Simulation summary

[r2SCAN+rVV10] clean W(110), reaction Hf(MeCp)2Me(OMe) → Hf(MeCp)2(OMe)* + Me* (Hf(MeCp)2Me(OMe) = methoxo(methyl)bis(methylcyclopentadienyl)hafnium) at a full inhibitor layer of butanal (bound by butanal → C4H7O* + ½ H2; 4.0 per nm²), 1.48 nm² periodic slab model (remark: an unconfirmed saddle): Bader charge on the reacting W atom in the transition state = 0.41 e, Bader charge on the reacting Hf atom in the transition state = 2.25 e, Bader charge on the reacting C atom in the transition state = -0.46 e
[PBEsol at r2SCAN's lattice] α-alumina, C_Al–Va_Al complex, C3 geometry, q = -2: ⟨d(C–O)⟩ over 3 O neighbors of the defect C = 1.292 angstrom
[harmonic transition-state theory on optB88-vdW//rev-vdW-DF2] the reaction SiHN(C(CH3)(NCH3))(CH3)* → Me-amd* + SiH* on Ru(0001), Me-amd: N,N'-dimethylacetamidinate (remark: the same calculation in rev-vdW-DF2 missed its lab check on barriers): log10(kf/s⁻¹) at 200 °C = 10.9, log10(kf/s⁻¹) at 300 °C = 11.4, log10(kf/s⁻¹) at 400 °C = 11.8, log10 of the reverse rate constant in s⁻¹ at 300 °C, per site at unit coverages = 8.6
[PBEsol on r2SCAN geometries] the midpoint of the slip by 1/6[11-2] on (111) in a random fcc Cu0.917Ti0.083 alloy, without segregation (remark: not checked against measurements): generalized stacking fault energy (GSFE) = 164 mJ/m²
[r2SCAN+rVV10] (2×1)-reconstructed Si(100) carrying one Cl on every dimer atom, etch step (*Si)GeCl3 → *SiCl + GeCl2(g) (GeCl2 leaving; once the site has reacted with 2 Cl2; Ge in place of the reacting Si atom), in-plane supercell area: 1.18 nm2 (remark: not checked against measurements; includes the strain of a crowded layer): reaction energy excluding product desorption = -0.70 eV
[r2SCAN+rVV10//rev-vdW-DF2] CH3 overlayer on tetragonal MoSi2(110) (mixed Mo/Si termination), periodic surface cell of 1.25 square nanometres (remark: not checked against measurements; the surface itself rearranges): coverage-averaged adsorption energy at 8.8/nm², per adsorbate, negative when stable = -1.76 eV, coverage-averaged adsorption energy at 9.6/nm², per adsorbate, negative when stable = -1.69 eV, coverage-averaged adsorption energy at 10.4/nm², per adsorbate, negative when stable = -1.57 eV
[ωB97M(2)//PBE0-D3(BJ)] gas-phase reaction In(NEt2)3 → In(NHEt)(NEt2)2 + C2H4 (remark: not checked against measurements): HTS − H_reactants at 298 K, single step = 255.7 kJ/mol
[r2SCAN+rVV10] SiCl2 on β-Si3N4(0001) with surface coverages of 6.0 NH2/nm² and 6.0 NH/nm², non-dissociative adsorption, θ = 0.67 nm⁻² (remark: not checked against measurements; at best metastable, as a reacted form is lower in r2SCAN+rVV10): adsorption energy (negative if bound) = -1.67 eV
[r2SCAN+rVV10] (001)-oriented polar orthorhombic HfO2 (space group Pca2_1) between short-circuited titanium-terminated TiN(111) electrodes, 8 cation planes thick, rock-salt TiN strained to fit the film, abrupt single-domain model, polarization counted from cubic fluorite, at the interface that the polarization points toward (remark: not checked against measurements): area-normalised count of contacts from film oxygen to electrode titanium = 12.7 per nm², closest O(film)···Ti(electrode) contact = 1.98 angstrom, average O(film)–Ti(electrode) bond length = 2.12 angstrom, area-normalised count of contacts from film hafnium to electrode titanium = 28.0 per nm², closest Hf(film)···Ti(electrode) contact = 2.84 angstrom, average Hf(film)–Ti(electrode) bond length = 3.30 angstrom
[ωB97M-V//ωB97X-D3(BJ)] gas-phase dissociation MoCl3(OEt) → MoCl2(OEt) + Cl (remark: not checked against measurements): dissociation energy at 0 K = 3.32 eV
[LC-ωPBE-D3(BJ)/SMD//B3LYP-D4 with no outer waters and a literature proton hydration energy] the aqueous equilibrium [Si(C3H3O4)(OH)3] ⇌ [Si(C3H2O4)(OH)3]⁻ + H⁺, ligand, in any protonation state: malonate (remark: the same calculation in ωB97M-V/SMD missed its lab check; the method's mean absolute error on like measurements is 4.1 log units): pKa (25 °C) = 3.9
[ωB97X-D3(BJ)] gas-phase reaction HfCp2Cl2 + Si(NH2)4 → Hf(NHSi(NH2)3)CpCl2 + CpH, second reactant: a molecular model of an amino group; surface modeled: silicon nitride (remark: the new group bends back onto the metal, which a surface may not allow): new Hf–N bond length in the first product = 2.07 angstrom, MBO(Hf–N) for the new bond in the first product = 1.00, partial atomic charge (Hirshfeld) on Hf in product 1 = 0.57 e
[ωB97M-V//r2SCAN+rVV10] C5Me5H adsorbed on α-cristobalite SiO2(101) with 4.9 single silanols per nm², coverage 0.61 per nm², intact (remark: the same calculation in r2SCAN+rVV10 missed its lab check): adsorption energy (negative if bound) = -0.87 eV
[B2GP-PLYP-D3(BJ)//ωB97X-D3(BJ)] Zr(OH)⁺ formation from gas-phase ZrO(OH) (e⁻ + ZrO(OH) → Zr(OH)⁺ + O + 2e⁻) (remark: not checked against measurements): thermodynamic threshold energy at 0 K = 13.97 eV
[PBE0-D3(BJ)//ωB97X-D3(BJ)] gaseous CH2FCH=CH2, name: 3-fluoropropene: IP_vert = 10.06 eV, ionization energy (adiabatic) = 9.71 eV
[r2SCAN+rVV10//rev-vdW-DF2] reaction Mo((CH3)3CN)(NH)* → Mo((CH3)3CN)N* + H* on Mo/N-terminated β-Mo2N(001) (remark: the same calculation in rev-vdW-DF2 missed its lab check; the program warned about an electronic state): reaction barrier measured from the adsorbed reactant = 1.53 eV
[HSE06 on r2SCAN geometries] amorphous Ga-Zn oxide (Ga:Zn = 2:1), Ga atom (neighbours O at 1.81, 1.85, 1.88 and 1.94 Å; nearest metal Ga at 2.79 Å; 4.61 Å from the defect) at an O vacancy holding one H (charge 0; as H on metal; the missing O was bonded to 2 Ga and 1 Zn; nearest metals Zn at 1.9 Å, Ga at 2.0 Å, Ga at 2.5 Å, Ga at 2.7 Å and Ga at 3.2 Å) (remark: not checked against measurements; a learned potential made the glass; this method's Ga and In couplings were 30 to 70% too small in two measured radicals; the isotropic part lacks core polarization; this form is never the stable one in HSE06): ⁶⁹Ga isotropic HFC constant = 19.7 MHz, principal value of A(⁶⁹Ga) with the smallest magnitude = 18.7 MHz, intermediate-magnitude principal component of the gallium-69 hyperfine interaction = 19.5 MHz, largest-magnitude principal value of the ⁶⁹Ga hyperfine tensor = 21.1 MHz
[scalar-relativistic Hartree-Fock] Kr + Xe system (two neutral atoms in free space), pair energy minus the sum of the isolated-atom energies, lowest state found (remark: the same calculation in r2SCAN missed its lab check on noble gases' repulsion below 80 eV): pair interaction energy at an interatomic distance of 0.7 Å = 993.0 eV, pair interaction energy at an interatomic distance of 0.8 Å = 609.9 eV, pair interaction energy at an interatomic distance of 0.9 Å = 391.4 eV, pair interaction energy at an interatomic distance of 1 Å = 263.8 eV, pair interaction energy at an interatomic distance of 1.1 Å = 184.5 eV, pair interaction energy at an interatomic distance of 1.2 Å = 131.6 eV
[ωB97X-D3(BJ)] gaseous SnCl3(OMe), name: trichloro(methoxo)tin: length of the shortest bond between central Sn and ligand Cl = 2.271 angstrom, largest Sn–Cl separation between centre and ligand = 2.285 angstrom, d(Sn–O) = 1.924 angstrom, smallest chlorine–tin–chlorine angle = 108 degrees, maximum bond angle θ(Cl-Sn-Cl) = 111 degrees, smallest angle between Sn–Cl and Sn–O bonds at the same Sn atom = 108 degrees
[RPBE ΔSCF on r2SCAN+rVV10 geometries] bare CoSi2(111), ending in a Si-Co-Si trilayer, N atom (bonded to 2 C and Hf, and to Si of the surface; one of 3 alike) of intact adsorbed Hf(NMe2)4, coverage 0.91 per nm² (remark: its lab check passed, but had no case like this): N 1s binding energy (referenced to the Fermi level, calibrated to one measured line) = 398.99 eV
[HISS] a-HfO2/a-SiO2 interface with a nearby oxygen vacancy, 0.3 Å into the amorphous HfO2 from interface 1, total charge 0, reaction: the O vacancy + H2 → 2 H on its cations (remark: one path at one site in one model; the H2 is bound to the site; the reactants have a lower arrangement; not checked against measurements): Ea (forward) = 0.28 eV, energy of reaction (final minus initial state) = -1.31 eV
[r2SCAN + Boltzmann transport with a constant relaxation time] SrPdTl2 intermetallic [Cmcm], structure optimized with r2SCAN, axes chosen so that b > c > a (remark: this method missed its lab check on Hall coefficients for a constant mean free path; a component's sign depends on the scattering that is assumed): ordinary RH (B ∥ a, B → 0, 295 K) = -1.41 ×10⁻¹⁰ m³/C, low-field ordinary Hall constant at 295 K for a field applied along the b direction (positive if hole-like) = 1.08 ×10⁻¹⁰ m³/C, ordinary weak-field Hall coefficient at 295 K with the field along the c axis (negative for electron-like carriers) = 0.192 ×10⁻¹⁰ m³/C, ordinary Hall coefficient R0 in the weak-field limit at 295 K, averaged over directions (negative for electron-like carriers) = -0.044 ×10⁻¹⁰ m³/C
[HSE06 on r2SCAN+rVV10 geometries] Ga_Zn at the 180° domain wall parallel to (11-20) in hexagonal wurtzite ZnO, a-plane (armchair) inversion domain boundary, q = +1, one defect in every 116 Å² of boundary, no bowing during motion (remark: not checked against measurements): pristine-wall migration barrier for the same area of wall = 0.965 eV
[DFT (r2SCAN)] amorphous phase of InGaZnO4 (270 K/ps quench), O atom (bonded to 2 In and 2 Zn; 3.78 Å from the defect) at an O vacancy (charge 0; the missing O was bonded to 1 In, 1 Ga and 2 Zn; nearest metals Ga at 1.5 Å, In at 1.9 Å, Zn at 2.2 Å, Zn at 2.5 Å and In at 3.5 Å) (remark: such values missed their lab check; a learned potential made the glass): ¹⁷O quadrupolar coupling constant C_Q = 3.28 MHz, EFG asymmetry parameter η = 0.58
[DFT (r2SCAN)] an O vacancy in amorphous Ga-Zn oxide (Ga:Zn = 1:5), 150-atom sample no. 5 (remark: a learned potential made the glass; not checked against measurements): long-range migration barrier from the lowest-energy site, charge state +2 = 1.50 eV
[DFT (r2SCAN)] V atom occupying an W site in amorphous W2N, mean value over the sites sampled (remark: not checked against measurements; a learned potential made the glass; sites were chosen for an easy hop of the host's atom): binding energy of the solute–V_W pair at neighbouring sites (positive = bound) = -0.11 eV, activation barrier for a jump into an adjacent vacant W site = 1.13 eV, vacancy-hop activation energy relative to W self-diffusion (migration barrier difference minus binding energy) = -0.45 eV
[ωB97X-D3(BJ)] gaseous ZrS2⁺, doublet, cation of: zirconium disulfide: Hirshfeld charge of the zirconium atom = 1.08 e, Hirshfeld partial charge on each sulfur atom = -0.04 e, Hirshfeld spin population on the Zr atom = -0.10, Hirshfeld spin population on each S atom = 0.55
[r2SCAN + SOC] Heusler LiAg2In [Fm-3m] (remark: not checked against measurements): electron-phonon coupling constant λ = 0.447, electron–phonon transport coupling parameter = 0.450, ω_log = 7.29 meV
[LC-ωPBE-D3(BJ)/SMD//B3LYP-D4 with no outer waters] aqueous conversion of [Ga(C4H5NO4)(H2O)3]⁺ (octahedral, singlet, ligand bound by 1 amine N and 2 carboxyl O) to [Ga(C4H6NO4)(OH)(H2O)3]⁺ (octahedral, singlet, ligand bound by 1 amine N and 1 carboxyl O, protonated at carboxyl O), balanced by liquid water; ligand, in any protonation state: iminodiacetate (remark: not checked against measurements): standard Gibbs energy change at 25 °C = 45.9 kJ/mol
[harmonic transition-state theory on rev-vdW-DF2] SiH* → H* + Si* on Cu(111) (remark: this method missed its lab check on barriers): log10(kf/s⁻¹) at 200 °C = 8.9, log10(kf/s⁻¹) at 300 °C = 9.7, log10(kf/s⁻¹) at 400 °C = 10.2, log10 of the reverse rate constant in s⁻¹ at 300 °C, per site at unit coverages = 11.4
[a collision-limit estimate on PBE0-D3(BJ) with Lindemann falloff] gas-phase reaction Ta((CH3)3CN)(N(CH3)2)3 → Ta(N(CH3)2)3 + (CH3)3CN (remark: not checked against measurements; a species has a lower, rearranged form; the products need a change of spin): lg(k_upper / s⁻¹) at 300 °C, 100 Pa of N2 = -33.1
[r2SCAN ΔSCF on r2SCAN+rVV10 geometries] hydroxylated monoclinic ZrO2(001), with 7.5 bridging OH per nm², O atom (in ClMoO2; bonded to Mo, and to Zr of the surface) of the adsorbed product of the step O-H* + MoO2Cl2 → O-MoO2Cl* + HCl, coverage 0.93 per nm² (remark: not checked against measurements; the product may have lower forms): O 1s core-level shift (CLS) from the line of O bound to Mo in gas-phase MoO2Cl2 = -2.53 eV, O 1s binding-energy shift excluding final-state relaxation, relative to O bound to Mo in gaseous MoO2Cl2 = -1.01 eV, screening contribution to the O 1s binding energy shift with respect to O bound to Mo in gaseous MoO2Cl2 = -1.52 eV